Computed values

With HSE06 hybrid DFT, we obtain for CrCo16Ge7O32 in P-43m a volume of 10.3 Å³/atom.
Calculations on Ti4TbN6 in Cmcm with DFT (PBEsol) yield a mean surface energy of the equilibrium shape of 1.58 J/m², a flatness of the equilibrium shape of 1.07, an elongation of the equilibrium shape of 1.27 and a formation energy of a 5 nm particle of -1.596 eV per atom.
With r2SCAN meta-GGA, we obtain for the (20-21) surface of LiCu2S2 in P-3m1 a surface energy of 0.40 J/m2.
With r2SCAN meta-GGA, we obtain for Mg2NaKSi4O10F2 in C2/m a magnetic moment of 0.00 μB/atom.
Calculations on SmBi3O6 in Pa-3 with r2SCAN meta-GGA yield a shear modulus of 31 GPa and a Young's modulus of 80 GPa.
Calculations on Ni6Er3Si2 in Im-3m with r2SCAN meta-GGA yield a bulk modulus of 135 GPa.
Calculations on ScInSe3 in Cmc21 with HSE06 hybrid DFT yield a calculated least direct gap of 2.17 eV.
With the study of doping limits (r²SCAN+rVV10, against HSE06's band edges), we obtain for BiNaTe2 in R-3m a n-type doping limit below the conduction-band bottom of 0.30 eV, a p-type doping limit above the valence-band top of 0.41 eV and a higher doping limit of 0.41 eV.